bare monoclinic HfO2(001), etch step *HfCl + HCl(g) → *HfCl-Cl + H (on 1 O) (HCl splitting its H-Cl bond; once the site has reacted with 1 HCl), 1.06 nm² cell
functional: transition-state theory on RPBE//r2SCAN+rVV10
remark: not checked against measurements; the surface is metastable, as it has a lower form
log10 of the reaction rate per free site (s⁻¹) from the gas at 1 Torr and 25 °C: -5.5
log10 of the reaction rate per free site (s⁻¹) from the gas at 1 Torr and 250 °C: -2.1
log10 of the reaction rate per free site (s⁻¹) from the gas at 1 Torr and 600 °C: -0.3

second transition state in the aqueous cleavage of the Si-N bond of Si(SiH3)(NH2)2-NHSiH3 (a cluster model of silicon-rich nitride) by HF2⁻, 3 further explicit waters, etchant at 1 mol/L, associative path; at this point: Si-F forms
functional: ωB97M-V/SMD//B3LYP-D4
Si(central)–N(leaving) Wiberg index: 0.67
charge of the central Si in Knizia's intrinsic atomic orbital scheme: 1.45 e
IAO-derived partial atomic charge on the N being displaced: -1.19 e
Wiberg bond index (WBI) for the incipient Si–F bond: 0.20

bare ruthenium(0001), (cyclopentadienyl)tris(dimethylamido)hafnium adsorbed on a full inhibitor layer of benzaldehyde (bound by benzaldehyde → C7H5O* + ½ H2; 2.5 per nm²), 1.57 nm² cell, gas at 10 Pa
functional: transition-state theory on rev-vdW-DF2//r2SCAN+rVV10
remark: not checked against measurements; with estimated vibrations
log10(θ) at adsorption-desorption equilibrium for the intact molecule, 250 °C, reactions ignored: -7.9

dissociative ionization of gaseous Sn(NH2)4 by electron impact to give Sn(NH2)3 + NH2⁺ + 2 e⁻
functional: PBE0-D3(BJ)//ωB97X-D3(BJ)
remark: not checked against measurements
0 K thermochemical threshold energy: 14.06 eV

gas-phase dissociative ionization e⁻ + SiMeF2 → SiF2⁺ + CH3 + 2 e⁻
functional: B2GP-PLYP-D3(BJ)//ωB97X-D3(BJ)
remark: not checked against measurements
0 K thermochemical threshold energy: 12.43 eV

reaction TaFCl4(g) + e⁻ → TaFCl3⁺(g) + Cl(g) + 2e⁻
functional: B2GP-PLYP-D3(BJ)//ωB97X-D3(BJ)
remark: not checked against measurements
0 K thermochemical threshold energy: 11.06 eV

gas-phase dissociative ionization e⁻ + Ir(acac)2 → Ir(acac) + acac⁺ (rearranged) + 2 e⁻, acac: acetylacetonato
functional: PBE0-D3(BJ)//ωB97X-D3(BJ)
remark: not checked against measurements
0 K thermochemical threshold energy: 13.40 eV

hydroxylated α-Al2O3(0001), with 15.3 bridging OH per nm², surface O atom (bonded to H and 2 Al, and to Mo of the adsorbate; level with the adsorbate-free surface's top heavy atom) beside the adsorbed product of the step O-H* + O-MoF5* → (O)2MoF4* + HF (earlier: MoF6 binds at O-H and loses F as HF), coverage 0.73 per nm²
functional: r2SCAN on r2SCAN+rVV10 geometries
remark: the product may have lower forms
net Bader charge of the oxygen atom in the ground state: -1.43 e
final-state Bader charge of O, including the core-hole charge: -0.91 e

α-cristobalite SiO2(101) with 4.9 single silanols per nm², etch step (*O)3ZrF + HF(g) → (*O)2ZrF2···*OH (HF adding across the Zr-O back bond; Zr in place of the reacting Si atom), 1.63 nm² cell
functional: transition-state theory on HSE06-D3(BJ)//r2SCAN+rVV10 with a ωB97M-V cluster correction
remark: r2SCAN+rVV10 missed its lab check on barriers; a lower path may exist
log10 of the reaction rate per free site in s⁻¹ from the gas phase at 1 Torr and 600 °C: 4.7

amorphous InGaZnO_x (In/Ga/Zn molar ratio 5/1/6), O atom (bonded to 2 In and 2 Zn; to 2 In and 1 Zn without the defect; 3.29 Å from the defect) at an O vacancy holding one H (charge -1; as H on metal; the missing O was bonded to 3 In; nearest metals In at 1.9 Å, In at 2.2 Å, In at 2.4 Å, In at 2.5 Å and Ga at 3.6 Å)
functional: LAK on r2SCAN geometries
remark: such values missed their lab check; a learned potential made the glass; it may ionize in a larger cell; metals trap two of the electrons, and in HSE06 such forms are almost never as stable as charge +1; includes a lasting rearrangement of the glass
¹⁷O C_Q: 3.50 MHz

Nd-doped m-Hf0.5Zr0.5O2 (P21/c), 12.5 cat% Nd, with 3.12% compensating O vacancies, stress-free, one quasi-random Hf14Zr14Nd4O62 cell
functional: r2SCAN+rVV10
effective coordination number of O: 3.3
d_mean(O), bond length: 2.144 Å

gas-phase reaction MoCl5 + Si(NH2)3 → MoCl4 + SiCl(NH2)3, second reactant: a molecular model of a K centre, which is a threefold Si with an unpaired electron; surface modeled: silicon nitride
functional: CCSD(T)//ωB97X-D3(BJ)
remark: not checked against measurements; the pair has a much lower bound form, so the molecule may stay on the site instead
heat of reaction ΔH at 298 K: -324.5 kJ mol⁻¹

IGZO (InGaZnO4) in P2/m, Rh_Ga defect, Ga and Zn ordered in rows, charge +1, spin 1/2, about Cs symmetry, nucleus: O with 1 Rh at 1.86 Å and 2 Zn at 2.06 Å, 1.86 Å from the atom with the most spin
functional: HSE
l = 1 component of the spin population in the atom's PAW sphere: 0.086 electrons

an isolated pair of neutral Ta and Bi atoms, lowest electronic state found, head-on collision, by centre-of-mass energy
functional: scalar-relativistic LDA
remark: not checked against measurements
classical turning point at 300 eV: 1.033 Å
classical turning point at 1000 eV: 0.784 Å
classical turning point at 3000 eV: 0.592 Å

regular O site near the interface between amorphous InGa3Zn2O8 and amorphous Al2O3 on top of it, 0.8 Å into the amorphous InGa3Zn2O8 from interface 2, total charge +1, reaction: O-H → H on another O, sought towards the channel's middle
functional: r2SCAN + harmonic transition-state theory
remark: one path at one site in one model; an end point may not be fully relaxed; a higher saddle may be missing; only H's modes are counted; no tunnelling; not checked against measurements
KIE (kH/kD) of the reverse reaction at 125 °C: 1.4
KIE (kH/kD) of the reverse reaction at 400 °C: 1.3

ZrReSi in P-62m, r2SCAN structure
functional: r2SCAN with spin–orbit coupling + Boltzmann transport with a constant mean free path
remark: not checked against measurements
orbital magnetoresistance with the field perpendicular to the current (three-axis average, field × mean free path = 100 T nm): 1.9 %
orbital magnetoresistance with the field perpendicular to the current (three-axis average, field × mean free path = 1000 T nm): 49 %
longitudinal orbital magnetoresistance Δρ/ρ at Bℓ = 100 T nm, averaged over three axes: 0.90 %
longitudinal orbital magnetoresistance Δρ/ρ at Bℓ = 1000 T nm, averaged over three axes: 15 %

amorphous Si3N4 film surface with NH2 and NH site densities of 4.3 and 4.3 nm⁻², respectively, reaction N-H* + Si2Cl6 → N-Si(SiCl3)Cl2* + HCl, 1.16 nm² cell
functional: r2SCAN+rVV10
remark: this method missed its lab check on barriers; includes a surface proton's move; its edge-sharing tetrahedra may be unusually reactive; one patch of a glass that a learned potential made; the slab has a lower form
transition-state energy relative to the adsorbed state: 0.72 eV

gaseous CrCl2, name: chromium dichloride
functional: ωB97M-V//ωB97X-D3(BJ)
proportion of Cr 3d character in the extra electron's orbital in the optimised anion structure: 60 %
proportion of Cr 4s character in the extra electron's orbital in the optimised anion structure: 37 %
√⟨r²⟩ of the excess-electron orbital at the anion's equilibrium structure: 1.5 Å

α-gallium nitride, N_i defect, charge +1, spin 1, about Cs symmetry, nucleus: Ga with 4 N at 1.92 to 1.95 Å, 4.58 Å from the atom with the most spin, mean of 2 alike
functional: r2SCAN on HSE06 geometries
nuclear quadrupole coupling constant (NQCC) of gallium-69: -6.69 MHz
net spin within the atom's Voronoi cell: 0.004 electrons

B-doped 4H-SiC (P6₃mc, 1.0×10²¹ cm⁻³, 2.08% of C sites substituted), periodic array of neutral dopants, site beside 4 Si (quasi-cubic), at the undoped r2SCAN lattice, site symmetry 3m, no spin-orbit coupling
functional: r²SCAN
remark: not checked against measurements; another form is close in energy, and other methods may prefer it
energy of the VBM above the Fermi level for the undoped host at the same hole concentration, assuming rigid bands: 0.163 eV
rigid-band density of states at the Fermi level of the undoped host at the same hole concentration: 9.3e+21 per eV per cm³

tetragonal dimolybdenum nitride, r2SCAN structure
functional: r2SCAN with spin–orbit coupling
remark: the lattice has imaginary phonons at 295 K in one or more functionals
ballistic-limit conductance per cross-sectional area, current crossing the (001) plane: 0.841 ×10¹⁵ S/m²
ballistic-limit conductance per cross-sectional area, current crossing the (100) plane: 0.925 ×10¹⁵ S/m²
ballistic-limit conductance per cross-sectional area, current crossing the (110) plane: 0.918 ×10¹⁵ S/m²
ballistic-limit conductance per cross-sectional area, current crossing the (101) plane: 0.915 ×10¹⁵ S/m²
ballistic-limit conductance per cross-sectional area, current crossing the (111) plane: 0.919 ×10¹⁵ S/m²

beta-gallium oxide in C2/m, As_O defect, on the O site with 3 Ga neighbours at a mean 1.91 Å, net spin 0 μB at charge +1 and 1 μB at charge 0, in a metastable form at charge +1
functional: HSE
remark: one charge is never the lowest (negative U)
(+/0) charge transition level above the VBM: 2.90 eV
(+/0) charge transition level below the CBM: 1.31 eV

SiH2OC(CH3)(CHC(CH3)(O))/Mo(111)
functional: rev-vdW-DF2
remark: some starts fell apart, so it may be short-lived
net QTAIM charge on the adsorbate: -1.64 e
ΔΦ (after minus before adsorption) at one adsorbate per 1.2 nm²: -0.29 eV
highest harmonic vibrational frequency of the adsorbate: 3030 cm-1

AlH3(NMe3) adsorbed on bare Cu(111), coverage 1.14 per nm², intact
functional: vdW-DF2
remark: at best metastable, as a reacted form is lower in r2SCAN+rVV10
minimum H-Cu distance between adsorbate H and surface Cu: 1.72 Å

rhodium aluminide (RhAl) in Pm-3m, ruthenium on a rhodium site at an antiphase domain boundary lying on (110), with a shift of 1/2[1-11], after sliding sideways from the ideal structure
functional: RPBE on r2SCAN geometries
remark: not checked against measurements
segregation energy at the site closest to the fault plane (negative = bound): 0.594 eV
ΔE_seg (most favorable site near the fault, negative = segregation favored): 0.137 eV

CoAl in Pm-3m, free-standing 0.73 nm thick (111) film, 9 atomic layers, both faces Al-terminated
functional: GGA-PBEsol
remark: not checked against measurements
energy ΔE above the bulk crystal at T = 0 K with Al metal as the reservoir for atoms in excess of stoichiometry: 0.382 eV per atom
0 K surface excess energy per nominal area with a metallic Al reservoir for off-stoichiometric atoms: 2.00 J/m^2

a free-standing (001) film of 6 cation layers cut from monoclinic (P21/c) HfO2, 2×1 cell, bare, doped with 1 La for Hf and 1 interstitial H per 53 Å² cell, dopants in the second cation layer
functional: r2SCAN+rVV10
remark: not checked against measurements; includes a lasting rearrangement of the host; includes a move of the H to the surface; the k-mesh can miss a band edge
ionisation potential of the dopant-side surface: 7.19 eV
far-side ionization potential (IP): 7.41 eV
electron affinity (EA) at the face closest to the dopants: 3.01 eV
EA (far face): 3.23 eV
calculated bandgap (counting any surface states): 4.18 eV

2H-aluminum nitride, N_i defect, in its lowest form at each charge
functional: DD-r2SCAN
remark: not checked against measurements
relaxation volume ΔV_rel of the +1 charge state, Fermi energy at the valence band edge: 11.5 Å^3
relaxation volume (charge state +1, electron reservoir at the CBM): 18.5 Å^3
strain derivative of the defect formation energy, dE_f/dε, for biaxial tension in the (001) plane, q = +1, EF at the VBM: -145 meV/%
strain derivative of the defect formation energy for uniaxial stress along [100] (tensile strain positive), charge state +1, EF at the VBM, minimum over defect orientations: -75 meV/%
strain coefficient of the formation energy (tension positive) for uniaxial loading along [100] with free lateral relaxation, most positive over orientations, charge +1, Fermi level at EV: -5 meV/%

Ge-alloyed polar Pca2₁ Hf0.5Zr0.5O2 with Ge on 6.25% of cation sites, (111) film at 0% biaxial strain, one quasi-random Hf15Zr15Ge2O64 cell, lowest unconstrained path found for polarization reversal in 32 formula units
functional: GGA-PBEsol
remark: not checked against measurements; the saddle is unconfirmed
ferroelectric switching energy barrier: 18.5 meV per formula unit

amorphous InGaZnO_x (In/Ga/Zn molar ratio 1/3/2), Zn atom (bonded to 4 O at 1.94 to 2.06 Å), defect-free, quenched sample 7
functional: r2SCAN with semicore states
remark: such values missed their lab check; a learned potential made the glass
⁶⁷Zn C_Q: 22.8 MHz

(22-43)[1-100] symmetric tilt grain boundary of hcp Re
functional: PBEsol with spin–orbit coupling + Landauer transport
remark: the same calculation in r2SCAN missed its lab check
RA: 1.17 fΩ m²
average electron reflection coefficient: 53.1 %
area-normalized Landauer conductance: 0.4542 ×10¹⁵ S/m²

ferroelectric LiTaO3 in R3c, interstitial Cl
functional: HSE
remark: a lower state may be missing; the host's gap is unsure; the guest may have taken a host atom's site; this method missed its lab check
(3+/+) charge transition level above the VBM: 1.91 eV
(3+/+) charge transition level below the CBM: 3.58 eV
(+/-) charge transition level above the VBM: 2.72 eV
(+/-) charge transition level below the CBM: 2.77 eV